{"formula": "IrSi", "sg": "Pnma", "case": "vacancy-mediated Ni diffusion, substitutional on the Si site, paired with a Si vacancy, b < a < c setting", "xc": "PBEsol on r2SCAN geometries", "remark": "not checked against measurements; an upper bound; activation energies built on it missed their lab check", "E_m along [010] [eV]": 0.52, "upper bound on the 3D migration barrier [eV]": 1.70, "highest transition-state energy among the impurity hops, referenced to the ground-state impurity–vacancy complex [eV]": 0.29}
{"formula": "a shorted capacitor of tetragonal (P4mm) PbZr0.5Ti0.5O3 (001) between Au(001) electrodes", "case": "16 cation planes thick, ending in (Zr,Ti)O2 below and PbO above, ordered alloy, fcc Au strained to fit the film, abrupt single-domain model, polarized away from the top interface", "xc": "PBEsol on r2SCAN+rVV10 geometries", "remark": "not checked against measurements; sensitive to the k-mesh", "internal electric field along the film normal (positive along the polarization) [MV/cm]": -4.9}
{"formula": "otherwise clean (110)-oriented InSb surface", "case": "reaction CH3* + H* → CH4(g) (recombinative desorption) at two bonded surface atoms (In-CH3 and Sb-H), surface cell area 1.80 nm²", "xc": "ωB97M-V//r2SCAN+rVV10", "remark": "r2SCAN+rVV10 missed its lab check on barriers", "activation energy [eV]": 1.64, "E_a,rev (from adsorbed products) [eV]": 2.43}
{"formula": "InGaZnO4 (amorphous, quench rate = 3 K/ps)", "case": "Zn atom (neighbours O at 1.91, 1.95 and 2.01 Å; nearest metal Zn at 2.84 Å; 1.88 Å from the defect) at an O vacancy with one H 2.8 Å away (charge 0; as H on metal; the missing O was bonded to 1 Ga and 3 Zn; the metals nearest to the vacant site are Zn at 1.9 Å, In at 2.2 Å, Zn at 2.6 Å, Zn at 2.7 Å and Zn at 3.1 Å)", "xc": "HSE06 on r2SCAN geometries", "remark": "a learned potential made the glass; it may ionize in a larger cell; this form is never the stable one in HSE06", "s-projected atomic spin population (PAW sphere) [electrons]": 0.052, "p-electron spin moment of the atom within its PAW sphere [electrons]": 0.041, "net spin of d character in the atom's projector augmented-wave sphere [electrons]": 0.000}
{"formula": "AlN(10-10), with one F on each top Al and one H on each top N", "case": "Hf atom (bonded to 4 N, and to 2 F of the surface) of intact adsorbed Hf(NMe2)4, at a coverage of 1.08/nm²", "xc": "PBEsol ΔSCF on r2SCAN+rVV10 geometries", "remark": "not checked against measurements; less sure for a transition metal in a compound", "XPS chemical shift of Hf 4f7/2 with respect to Hf bonded to 4 N in TDMAHf vapor [eV]": 1.31}
{"formula": "single Nb-for-Ni substitution 3.3 Å under the mixed Ni–Si termination of NiSi(010)", "case": "b < a < c setting", "xc": "BEEF-vdW on rescaled rev-vdW-DF2 geometries", "remark": "the same calculation in rev-vdW-DF2 missed its lab check on pure metals", "E_sub (Nb from Nb(s), Ni to FM Ni(s)) [eV]": 1.68, "segregation energy E_seg with respect to the same type of site at a depth of 5.0 Å (negative if this site is favoured) [eV]": -0.17}
{"formula": "P-4m2 phase of GaAlAs2 in which beryllium substitutes for 12.5% of the aluminum atoms (1.4×10²¹ dopants per cm³)", "case": "long-range-ordered alloy, regularly spaced neutral dopants, constrained to the pristine r2SCAN cell, no SO coupling", "xc": "LAK on r2SCAN geometries", "remark": "not checked against measurements", "doping-induced valence band edge shift (aligned at the host cores) [eV]": 0.141, "retained spectral weight at the valence band maximum (VBM) [%]": 99, "Be character of the VBM [%]": 1.4, "doping-induced conduction band edge shift (aligned at the host cores) [eV]": 0.070, "unfolded weight at the conduction band edge E_c [%]": 100, "Be contribution to the conduction band minimum [%]": 0.6}
{"formula": "Ni in the Σ = 5 (310) symmetric tilt boundary of fcc Al, tilt axis [001]", "case": "areal solute density 0.99 atoms/nm²", "xc": "r2SCAN meta-GGA", "remark": "this method missed its lab check", "solute segregation energy from its most stable site in bulk Al to the most favourable segregation site (negative for exothermic segregation) [eV]": -0.93}
{"formula": "HfB2", "sg": "P6/mmm", "case": "F migration by the interstitial mechanism", "xc": "PBEsol on rescaled r2SCAN geometries", "remark": "not checked against measurements", "3D migration energy barrier E_m without zero-point correction [eV]": 1.96, "3D diffusion barrier with r2SCAN zero-point correction [eV]": 1.93}
{"formula": "wurtzite GaN", "sg": "P63mc", "case": "Cr on Ga's site, charge -1, spin 2, about C3v symmetry, nucleus: N with 4 Ga at 1.93 to 1.96 Å, 4.95 Å from the atom with the most spin, mean of 6 alike", "xc": "r2SCAN on HSE06 geometries", "remark": "in a test radical the isotropic part was over 25% off the all-electron value", "isotropic part of the nitrogen-14 hyperfine tensor [MHz]": 1.58, "¹⁴N anisotropic hyperfine constant b (A∥ = a + 2b) [MHz]": 0.09}
{"formula": "formation of RuH(C6H6)(CH3) from Ru(C6H6) and CH4 by gas-phase oxidative addition", "xc": "PW6B95-D3(BJ)//ωB97X-D3(BJ) (ωB97X-V for some structures)", "remark": "the same calculation in ωB97M-V missed its lab check on transition metals' reaction enthalpies", "ΔH of reaction at 298 K [kJ/mol]": -63.4}
{"formula": "H–Ge(111) (one Ge–H bond per surface Ge)", "case": "band of the bend of GeH bonded to three Ge (8 modes per cell) at the reacting site after the step Ge-H* + Hf(NMe2)4 → Ge-Hf(NMe2)3* + HNMe2, 1.2 nm² supercell", "xc": "DFT (PBEsol)", "remark": "the product may have lower forms", "intensity-weighted average harmonic wavenumber [cm-1]": 543}
{"formula": "NTi2", "sg": "P42/mnm", "case": "anti-rutile-type structure, in tension along [100], other stresses relaxed", "xc": "DFT (PBEsol)", "remark": "not checked against measurements", "engineering tensile strain at peak stress [%]": 27.5}
{"formula": "MgSe4Zn3", "sg": "P-43m", "case": "Ag_Mg center, atomically ordered alloy, each species in equilibrium with its pure elemental phase", "xc": "HSE06 hybrid DFT", "remark": "not checked against measurements", "ΔH_f (E_F = E_VBM + E_g/2) [eV]": 2.84, "favoured charge state with the Fermi energy at the middle of the band gap [e]": -1, "formation energy (charge +1, Fermi level at VBM) [eV]": 3.36, "formation energy (charge 0, Fermi level at VBM) [eV]": 3.55, "formation energy (charge -1, Fermi level at VBM) [eV]": 4.16}
{"formula": "V_O–2H complex near the a-Al2O3/β-Ga2O3(-201) interface", "case": "0.7 Å into the a-Al2O3 from interface 2", "xc": "r2SCAN meta-GGA", "remark": "one site in one model; not checked against measurements", "binding energy (positive if bound) relative to 2 free H atoms (Fermi level at the CBM of β-Ga2O3) [eV]": 4.51}
{"formula": "CW", "sg": "P-6m2", "case": "vacancy-mediated Pd diffusion, replacing carbon, with a carbon-site vacancy as its partner", "xc": "RPBE on r2SCAN geometries", "remark": "the same calculation in r2SCAN missed its lab check; an upper bound", "diffusion activation energy at constant vacancy concentration [eV]": 2.77}
{"formula": "Si3N4 on polar-face GaN", "case": "N atom (bonded to 2 Si at 1.73 to 1.77 Å and 1 Ga at 1.92 Å; 2.5 Å from the defect's centre; 1.2 Å into the amorphous Si3N4 from the interface at the Ga face (0001) of GaN) at an N vacancy (charge -1; 3.4 Å into the amorphous Si3N4 from the interface at the Ga face (0001) of GaN) in a stack", "xc": "PBEsol ΔSCF on HSE06 geometries", "remark": "atoms' shifts narrowly missed their lab check; one small model of the interface; includes this model's interface dipole", "ΔE_B(N 1s) with respect to the mean E_B inside the GaN without the defect [eV]": -0.86, "initial-state component of the N 1s binding-energy shift, referenced to the average peak position inside the pristine GaN [eV]": -1.27, "contribution of final-state effects to the nitrogen 1s XPS peak shift from the mean position inside the GaN without the defect [eV]": 0.41}
{"formula": "α-cristobalite SiO2(101) with 4.9 single silanols per nm²", "case": "etch step (*O)3SiF + HCl(g) + NH3(g) → (*O)2SiClF + *OH + NH3(g) (HCl breaking the Si-O back bond, with NH3 as the proton's relay), 1.63 nm² cell", "xc": "RPBE//r2SCAN+rVV10", "remark": "r2SCAN+rVV10 missed its lab check on barriers; a higher saddle may lie on the way; the saddle covers only a later part of the step", "transition state energy E_TS referenced to the free reactants [eV]": 1.12}
{"formula": "gas-phase reaction MgCp(NMe2) → MgCp + NMe2", "xc": "a collision-limit estimate on r2SCAN-D4//PBE0-D3(BJ)", "remark": "not checked against measurements", "upper bound on log10(k∞/s⁻¹) at 200 °C": -9.9, "upper bound on log10(k∞/s⁻¹) at 300 °C": -5.0, "upper bound on log10(k∞/s⁻¹) at 400 °C": -1.6}
{"formula": "the reaction SiFI2* → SiFI* + I* on Si-terminated Mo5Si3(110)", "xc": "rev-vdW-DF2", "remark": "not checked against measurements", "energy change of the surface reaction, each species adsorbed on its own [eV]": -0.94}
{"formula": "NV2", "sg": "P-31m", "case": "migration of the Ga interstitial", "xc": "optB86b-vdW on r2SCAN geometries", "remark": "not checked against measurements", "in-plane migration barrier, (001) plane [eV]": 1.60, "activation energy for migration in three dimensions [eV]": 2.74, "solution energy at the highest saddle point, relative to bulk Ga [eV]": 6.48}
{"formula": "CH3CH(CH3)NC(CH3)NC(CH3)CH3 adsorbed on Al/Cu-terminated θ-CuAl2(101)", "xc": "rev-vdW-DF2", "remark": "this method missed its lab check on binding energies", "harmonic Gibbs free energy of adsorption at 10 Pa and 200 °C [eV]": -0.65, "harmonic Gibbs free energy of adsorption at 10 Pa and 300 °C [eV]": -0.32, "harmonic Gibbs free energy of adsorption at 10 Pa and 400 °C [eV]": 0.01}
{"formula": "amorphous La2O3", "case": "reaction La-O + H2O → La-OH + H-O of one molecule with one La-O bond, at one 2.34 Å bond picked as typical, with the attacked La bonded to 7 O, and the leaving O to 4 La at angles of 96°, 102° and 102° to the bond", "xc": "r2SCAN on r2SCAN+rVV10 geometries", "remark": "barely checked against measurements; a learned potential made the glass; other bonds change too; probably about 0.2 eV too low, to judge by coupled cluster on molecules; the search is unsure in glasses with a metal; next to no barrier is left with zero-point energy; the attacked bond doesn't fully break", "activation energy relative to the molecule's lowest-energy state next to the bond [eV]": 0.03}
{"formula": "a-InZnO (In:Zn = 1:3)", "case": "O atom (bonded to 2 In and 2 Zn; 3.43 Å from the defect) at interstitial H (charge +1; as a hydroxyl; nearest metals Zn at 2.3 Å, Zn at 2.4 Å, Zn at 2.5 Å, Zn at 2.8 Å and In at 3.3 Å)", "xc": "HSE06 on r2SCAN geometries", "remark": "such values missed their lab check; a learned potential made the glass; includes a lasting rearrangement of the glass", "C_Q (e²qQ/h) of ¹⁷O [MHz]": 1.98}
{"formula": "oxidative addition [Rh(Me-amd)(CO)2] + SiH2Cl2 → [RhH(Me-amd)(SiHCl2)(CO)2] in the gas phase", "case": "Me-amd: N,N'-dimethylacetamidinate", "xc": "ωB97X-D3(BJ)", "partial charge on the product's rhodium atom (Hirshfeld scheme) [e]": 0.27}
{"formula": "perovskite BaZrO3 with 1 La_Ba and 1 Li_Ba substitutions in 8 formula units", "case": "stress-free Pm cell, most stable ordering found, pseudocubic frame with a ≤ b ≤ c, single-domain state at 0 K, strain held fixed", "xc": "r2SCAN+rVV10 with PBEsol's Born charges and ε∞", "remark": "this method missed its lab check; a very soft mode makes the permittivity uncertain along one axis; the cell is polar, so this may be a frozen ferroelectric's response", "smallest principal component of the static permittivity tensor": 41.4, "principal static dielectric constant ε_2 (ε_1 ≤ ε_2 ≤ ε_3)": 62.5, "maximum principal static relative permittivity": 78.3}
{"formula": "Cl-exchanged β-Si3N4(10-10) (initially 4.5 NH2 and 4.5 NH per nm², 1.5 NH2 per nm² replaced by Cl)", "case": "surface unit cell of 1.32 nm²", "xc": "r2SCAN+rVV10", "remark": "from a provisional projection", "mean ICOHP per Cl–Si bond, added Cl with 1 Si neighbours [eV]": -7.07, "mean ICOBI per Cl–Si bond, added Cl with 1 Si neighbours": 0.80}
{"formula": "ordinary As-As bond with an additional oxygen atom close to the interface between an Al2O3 overlayer and As-terminated GaAs(001)", "case": "d = 1.0 Å into GaAs, interface 1: upper As-term. GaAs(001)/Al2O3", "xc": "TASK", "remark": "one site in one model; shallow levels aren't counted; the passivant doesn't stay bonded at the defect; the defect moves or rebonds away from this site; includes a wider rearrangement of the stack", "charge state with minimum formation energy at the GaAs VBM [e]": 0.00, "lowest-energy charge state with the Fermi level at the GaAs CBM [e]": -2}
{"formula": "gaseous RuCl(CO)4", "case": "name: tetracarbonylchlororuthenium", "xc": "G0W0@ωB97X-D3(BJ)//ωB97X-D3(BJ)", "remark": "not checked against measurements", "IE of occupied level 7, numbered from the top with degenerate levels merged [eV]": 10.9, "IE of occupied level 8, numbered from the top with degenerate levels merged [eV]": 11.3, "IE of occupied level 9, numbered from the top with degenerate levels merged [eV]": 11.4, "IE of occupied level 10, numbered from the top with degenerate levels merged [eV]": 11.5, "IE of occupied level 11, numbered from the top with degenerate levels merged [eV]": 11.6, "IE of occupied level 12, numbered from the top with degenerate levels merged [eV]": 15.2}
{"formula": "α-Al2O3", "sg": "R-3c", "case": "Ga_Al–Mg_Al center, charge +1, spin 1, about C1 symmetry, nucleus: O with 3 Al at 1.88 to 2.06 Å and 1 Mg at 2.34 Å, with the most spin", "xc": "HSE06 hybrid DFT", "atomic p spin population ρ_p (PAW sphere) [electrons]": 0.603}
{"formula": "reaction Al(CH3CH(CH2)CH3)(acac)* → Al(CH3CH(CH2)CH3)* + acac* on Al-terminated NiAl(100)", "case": "acac: acetylacetonate", "xc": "rev-vdW-DF2", "Al-O separation at the saddle point for the dissociating bond [Å]": 2.81, "magnitude of the TS imaginary frequency with the slab atoms held fixed [cm-1]": 7, "ZPE correction to E_a,fwd [eV]": 0.01}
{"formula": "WN", "sg": "Pm-3m", "case": "interstitial Mg", "xc": "r2SCAN meta-GGA", "remark": "not checked against measurements", "E_sol(Mg) vs. bulk Mg [eV]": -1.30}